Compound	Space group	Functional	Remark	mh* (harmonic average over directions) [m_e]
AgGaSTe	Cc	mBEEF	-	0.284
CsKH₂Br₄	I422	HSE12s	doubtful	1.273
Mg₃Zn₅O₈	Pm	AM05	-	0.738
MgZnSe₂	Pmn2₁	HSE	doubtful	0.404